amorphous HfO2 with 6.7 F per nm², reaction [C2H6N]* + MoO2Cl2 → Cl* + [C2H6N]MoO2Cl at a full inhibitor layer of (dimethylamino)trimethylsilane (bound by SiMe3(NMe2) + F* → C2H6N* + SiC3H9F; 2.5 per nm²), less one molecule per cell,, 1.19 nm² cell, gas at 10 Pa by transition-state theory on optB88-vdW//r²SCAN+rVV10 (remark: not checked against measurements; one patch of a glass that a learned potential made; the slab has a lower form; with estimated vibrations) → log10 of the rate constant of the reaction from the adsorbed state in s⁻¹ (400 °C) -3.6
methyl-functionalized amorphous SiO2 (model of SiOCH) with 2.8 Si-CH3/nm² and 1.4 OH/nm², reaction Ru(acac)2(CO)2 → Ru(acac)2(CO)* + CO (Ru(acac)2(CO)2 = bis(acetylacetonato)dicarbonylruthenium) at a full inhibitor layer of acetic acid (bound by AcOH + OH* → C2H3O2* + H2O; 0.7 per nm²), 10 Pa gas pressure, 1.45 nm² cell by transition-state theory on rev-vdW-DF2//r²SCAN+rVV10 (remark: not checked against measurements; crowded by its periodic images; one patch of a glass that a learned potential made; the slab may have a lower form; with estimated vibrations) → log10 of the rate constant of the reaction from the adsorbed state in s⁻¹ (250 °C) -10.0